Compound & Symmetry & Case & measured & Theory & Electronic DOS in a window of about ±0.2 eV centered on the Fermi energy [states/eV per atom] & Fermi velocity averaged over the Fermi surface [10⁵ m/s] & Polycrystalline shear modulus in the Voigt-Reuss-Hill approximation [GPa] & Hill-averaged Young's modulus [GPa] & Second-order elastic constant C$_{11}$ [GPa] & Second-order elastic constant C$_{12}$ [GPa] \\
\hline
dhcp Al & P63/mmc & started as P63/mmc & Al (Fm-3m): shear modulus = 27 GPa (291 K), Young's modulus = 69 GPa (293 K) & DFT-LDA & 0.400 & 13.08 & 30.32 & 81.15 & 128.9 & 61.91 \\